DFT results

Task: estimate the r²SCAN+rVV10 result for LiZnAs (lithium zinc arsenide) (P4/nmm) (remark: doubtful).
Answer: electron band mass 0.44 m0

Task: estimate the OFR2 result for Rb2SnH6 (P-3m1).
Answer: electron band mass 0.40 m0